Simulation summary

crystal	symmetry	theory	shear modulus μ [GPa]	modulus of elasticity in tension [GPa]
RbBaBiSnTe4Se	Cmc21	r²SCAN+rVV10	12.1	31.1